Computed values

revPBE gives TiSi (010) (space group Cmmm, #65) (film thickness 8.3 Å) a calculated bandgap energy of 0.0 eV. As measured, bulk TiSi (Pnma) has a band gap of 0 eV (metallic, no gap).
PBE0@PBE predicts that Mg2SnGeO6 (space group R3, #146) has a calculated largest E_g near the Fermi energy of 5.331 eV and a calculated HOMO-LUMO gap of 5.331 eV.
PBE+D3 gives a freestanding sheet of ordered In0.5Ga0.5Se (space group P6_3mc, #186) (2 ML) a calculated minimum direct energy gap of 1.143 eV.
PBEsol gives HfTiZr2O8 (space group P-1, #2) a directionally averaged hole effective mass (harmonic mean) of 2.178 m0 and a highest Gamma-point phonon wavenumber of the calculated cell of 784.7 cm^-1.